Simulation summary

## Sr2MgP2 [Cmc21, #36], (001) surface
r2SCAN+rVV10 results
remark: may be polar
surface energy: 0.96 J/m²

## CdPo (cadmium polonide) [P63mc, #186], (21-30) surface
DFT (PBEsol) results
surface energy: 0.19 J/m²